First-principles data

PET-OMat-S (machine-learned potential) gives orthorhombic Au4 Ga1 Y1 in Cmmm an E_form of -0.48 eV/atom. DFT (LDA) gives trigonal Mo1 Nb1 S4 in P-3m1 an E_form of -1.33 eV/atom. PET-MAD-S 1.6 (machine-learned potential) predicts that tetragonal Cu4 Zn5 in I4/mmm (remark: doubtful: it relaxed to a cell whose proportions differ from the given one's by over 8%) has an E_form of -0.10 eV/atom. optB88-vdW predicts that tetragonal Cu1 Ir3 Pt4 in P4/mmm (remark: doubtful: it includes the strain energy of another functional's geometry) has an E_form of 0.07 eV/atom. DFT-HSE06 gives rhombohedral Co1 Cr1 H6 in R-3 (remark: doubtful: it includes the strain energy of another functional's geometry) an E_form of 0.11 eV/atom. PET-OMat-S (machine-learned potential) predicts that La4Y2C3Se3 in C2/m has an E_form of -1.07 eV/atom. DFT-r2SCAN gives Ti2SiMoC4 in C2/m an E_form of -0.32 eV/atom. SCAN+rVV10 gives trigonal Ag1 Cu4 In3 in P3m1 (remark: doubtful: it includes the strain energy of another functional's geometry) an E_form of 0.22 eV/atom. DFT-r2SCAN gives tetragonal Ag1 Bi1 Mn1 in P4/nmm (remark: doubtful: it includes the strain energy of another functional's geometry) an E_form of 0.21 eV/atom. DFT (LDA) predicts that rhombohedral Co2 Ni1 Sc4 Zn1 in R-3m (remark: doubtful: it includes the strain energy of another functional's geometry) has an E_form of -0.40 eV/atom. HSE06+D3(BJ) gives hexagonal F1 Hg1 in P63mc (remark: doubtful: it includes the strain energy of another functional's geometry) an E_form of -0.86 eV/atom. Measurements on Hg2F2 (I4/mmm) find a formation enthalpy of -485.34 kJ/mol (298 K). DFT (LDA) gives tetragonal Ni1 Pt5 Sb1 in P4/mmm (remark: doubtful: it includes the strain energy of another functional's geometry) an E_form of -0.11 eV/atom. SevenNet-0+D3(BJ) (machine-learned potential) gives trigonal As2 F2 O6 Zr1 in P-3m1 an E_form of -2.00 eV/atom. DFT-r2SCAN gives rhombohedral Bi1 Br6 In1 Li2 in R-3 an E_form of -1.29 eV/atom. DFT-r2SCAN predicts that orthorhombic Ba1 Br1 Te1 in Immm has an E_form of -2.04 eV/atom. DFT (LDA) predicts that tetragonal Hg2 Pb2 Se5 Zn1 in I-4m2 (remark: doubtful: it includes the strain energy of another functional's geometry) has an E_form of -0.26 eV/atom. MACE-MPA-0 (machine-learned potential) predicts that orthorhombic Hg1 Sb4 Sn2 Zn1 in Aem2 has an E_form of 0.01 eV/atom. DFT-PBEsol gives Ni2Pd2Au3In2 in P1 (P1 order) an E_form of -0.21 eV/atom. r²SCAN+rVV10 predicts that rhombohedral S7 Ta4 Te1 in R3m has an E_form of -1.15 eV/atom. PET-OMat-S (machine-learned potential) gives hexagonal Fe6 Ge4 Hf1 Si2 in P6/mmm an E_form of -0.33 eV/atom. SCAN+rVV10 predicts that tetragonal Al4 B1 P5 in I-4m2 has an E_form of -0.53 eV/atom. PET-OMat-S+D3(BJ) (machine-learned potential) predicts that monoclinic Al1 Br6 Sb1 in C2/m has an E_form of -1.12 eV/atom. DFT-HSE06 predicts that Ti2Nb2WRu3 in I4mm (remark: doubtful: it includes the strain energy of another functional's geometry) has an E_form of -0.56 eV/atom. DFT (LDA) gives cubic Cr5 Nb3 in Im-3m (remark: doubtful: it includes the strain energy of another functional's geometry) an E_form of 0.12 eV/atom. SevenNet-0 (machine-learned potential) gives monoclinic Cd1 Ga4 Sb4 Se1 in Cm an E_form of -0.24 eV/atom. r²SCAN+rVV10 predicts that ZrMoSe2Te2 in P-3m1 has an E_form of -0.73 eV/atom. DFT-r2SCAN gives monoclinic O8 Sn1 Ti2 Zn2 in C2/m an E_form of -2.41 eV/atom. DFT-HSE06 gives monoclinic Ge3 S4 Se2 Sn3 in C2/m (remark: doubtful: it includes the strain energy of another functional's geometry) an E_form of -0.21 eV/atom. DFT-PBEsol gives monoclinic Co3 Sn4 in C2/m (FM ordering) an E_form of -0.12 eV/atom. DFT-HSE06 gives tetragonal Bi2 Cs1 Mg4 Sb1 in P4/mmm an E_form of -0.52 eV/atom. DFT-r2SCAN predicts that monoclinic NaHO has an E_form of -1.43 eV/atom. When NaHO (rhombic, Cmcm) is measured, the formation enthalpy is -425 kJ/mol, or -1.47 eV/atom (298 K). PET-OMAD-S (machine-learned potential) gives tetragonal Al2 Cu1 in I4/mmm an E_form of -0.11 eV/atom. In experiments on Al2 Cu1 (θ, I4/mcm), the formation enthalpy is -40.2 kJ/mol.